First-principles data

compound  symmetry  system  method  result
AlB₂N₃  Cmc2₁, orthorhombic  pressure: 4 GPa  optB88-vdW  cell volume per atom 7.3 Å3/atom
Mg₂Hg₂Se₃Te  P3m1, trigonal  (0001) in-plane biaxial strain of -1%  evGW@r2SCAN  calculated direct gap Eg,dir 0.876 eV